MgHgZn2Te4 (space group Amm2) | DFT (r2SCAN) | theoretical band gap: 0.92 eV